{"formula": "RhFe2Mn", "sg": "I-4m2", "xc": "r²SCAN", "smallest iron–iron separation d_min [Å]": 2.62, "Mn–Fe nearest-neighbor distance [Å]": 2.62, "Mn–Rh nearest-neighbor distance [Å]": 2.62}
{"formula": "ScCeI6", "sg": "P-31m", "xc": "r2SCAN+rVV10", "Sc–I nearest-neighbor distance [Å]": 2.90, "Ce–I nearest-neighbor distance [Å]": 3.14}
{"formula": "Ga4Sc3", "sg": "Immm", "xc": "r²SCAN", "smallest gallium–gallium separation d_min [Å]": 2.44, "Sc–Ga nearest-neighbor distance [Å]": 2.84}
{"formula": "Au2SrBa4", "sg": "Ima2", "xc": "r²SCAN", "Ba–Au nearest-neighbor distance [Å]": 3.21, "Sr–Au nearest-neighbor distance [Å]": 3.21}
{"formula": "C16H20MnN6O8", "sg": "P-1", "xc": "r2SCAN+rVV10", "Mn–O nearest-neighbor distance [Å]": 2.14}
{"formula": "BiInMg4", "sg": "P4/mmm", "xc": "r²SCAN", "Mg–In nearest-neighbor distance [Å]": 2.88, "Mg–Bi nearest-neighbor distance [Å]": 3.05}
{"formula": "Sn6Cu3La2", "sg": "Cmcm", "xc": "r²SCAN", "Cu–Sn nearest-neighbor distance [Å]": 2.60, "La–Cu nearest-neighbor distance [Å]": 3.25, "La–Sn nearest-neighbor distance [Å]": 3.32}
{"formula": "PuHg2TlBr8", "sg": "P-1", "xc": "r2SCAN+rVV10", "Hg–Br nearest-neighbor distance [Å]": 2.51, "Pu–Br nearest-neighbor distance [Å]": 2.84, "Tl–Br nearest-neighbor distance [Å]": 3.29}
{"formula": "BiOS", "sg": "I4/mmm", "xc": "r2SCAN+rVV10", "smallest sulfur–sulfur separation d_min [Å]": 2.07, "Bi–O nearest-neighbor distance [Å]": 2.33}
{"formula": "C12H8FN3", "sg": "P-1", "xc": "r2SCAN+rVV10", "C–H nearest-neighbor distance [Å]": 1.08, "C–N nearest-neighbor distance [Å]": 1.30, "C–F nearest-neighbor distance [Å]": 1.35, "smallest nitrogen–nitrogen separation d_min [Å]": 1.35, "smallest carbon–carbon separation d_min [Å]": 1.37}
{"formula": "RuSc3Na3O8", "sg": "R-3m", "xc": "r²SCAN", "Ru–O nearest-neighbor distance [Å]": 2.03, "Sc–O nearest-neighbor distance [Å]": 2.11, "Na–O nearest-neighbor distance [Å]": 2.42}
{"formula": "Ga2ZnSc3", "sg": "P4/mmm", "xc": "r²SCAN", "Sc–Zn nearest-neighbor distance [Å]": 2.87, "Sc–Ga nearest-neighbor distance [Å]": 2.88}
{"formula": "Cu3BaLi4F12", "sg": "Im-3", "xc": "r2SCAN+U", "Cu–F nearest-neighbor distance [Å]": 1.91, "Li–F nearest-neighbor distance [Å]": 2.03, "Ba–F nearest-neighbor distance [Å]": 2.73}
{"formula": "ULaRbS4", "sg": "Imma", "xc": "r2SCAN+rVV10", "U–S nearest-neighbor distance [Å]": 2.70, "La–S nearest-neighbor distance [Å]": 2.90, "Rb–S nearest-neighbor distance [Å]": 3.08}
{"formula": "V2KBr8", "sg": "C2/m", "xc": "r2SCAN+U+rVV10", "V–Br nearest-neighbor distance [Å]": 2.33, "K–Br nearest-neighbor distance [Å]": 3.28}
{"formula": "KCd3Cl7·4H2O", "sg": "P21/m", "xc": "r2SCAN+rVV10", "O–H nearest-neighbor distance [Å]": 0.97, "Cd–O nearest-neighbor distance [Å]": 2.31, "H–Cl nearest-neighbor distance [Å]": 2.33, "Cd–Cl nearest-neighbor distance [Å]": 2.56, "K–O nearest-neighbor distance [Å]": 2.70}
{"formula": "SrAl2P2O8F2", "sg": "P212121", "xc": "r²SCAN", "P–O nearest-neighbor distance [Å]": 1.52, "Al–F nearest-neighbor distance [Å]": 1.81, "Sr–O nearest-neighbor distance [Å]": 2.46}
{"formula": "Fe3Mo", "sg": "Fm-3m", "xc": "r²SCAN", "smallest iron–iron separation d_min [Å]": 2.54, "Mo–Fe nearest-neighbor distance [Å]": 2.54}
{"formula": "Cr2Ca3Ba3N8", "sg": "P212121", "xc": "r²SCAN", "Cr–N nearest-neighbor distance [Å]": 1.71, "Ca–N nearest-neighbor distance [Å]": 2.37, "Ba–N nearest-neighbor distance [Å]": 2.57}
{"formula": "YbCdO2H2Br2", "sg": "P3m1", "xc": "r2SCAN+rVV10", "O–H nearest-neighbor distance [Å]": 0.97, "Cd–O nearest-neighbor distance [Å]": 2.31, "Yb–O nearest-neighbor distance [Å]": 2.32, "H–Br nearest-neighbor distance [Å]": 2.68}
{"formula": "CaFe2P2O8", "sg": "C2/c", "xc": "r2SCAN+U", "P–O nearest-neighbor distance [Å]": 1.52, "Fe–O nearest-neighbor distance [Å]": 1.99, "Ca–O nearest-neighbor distance [Å]": 2.28}
{"formula": "Sm3Pm5N8", "sg": "R-3m", "xc": "r²SCAN", "Pm–N nearest-neighbor distance [Å]": 2.54, "Sm–N nearest-neighbor distance [Å]": 2.54}
{"formula": "Mn(HSO4)2·H2O", "sg": "P21/c", "xc": "r2SCAN+U+rVV10", "H–O nearest-neighbor distance [Å]": 0.97, "S–O nearest-neighbor distance [Å]": 1.45, "Mn–O nearest-neighbor distance [Å]": 2.15}
{"formula": "Ru2SrGe2B", "sg": "P4/mmm", "xc": "r²SCAN", "Ru–B nearest-neighbor distance [Å]": 2.09, "Ru–Ge nearest-neighbor distance [Å]": 2.58, "Sr–B nearest-neighbor distance [Å]": 2.84}